Simulation summary

NaFeAlH6 (space group #149), neutral O interstitial, supercell of 72 atoms | mTASK (remark: doubtful: the cell's symmetry or starting geometry may have kept it from a lower structure) | largest on-site spin moment: 0.381 μB
Mg3Y3Au2Cu (space group #189), (10-10) facet, t_film = 13.0 Å | DFT (r2SCAN) | surface energy: 1.31 J m-2
KCN (potassium cyanide) (space group #9), (0 1 0) facet, t_film = 8.7 Å | DFT (PBEsol) | calculated energy gap: 5.18 eV
IrGaO4 (space group #109), neutral Ir vacancy defect, supercell of 24 atoms | DFT (PBEsol) | density of states N(E) averaged over approximately E_F ± 0.4 eV: 0.554 states/eV per atom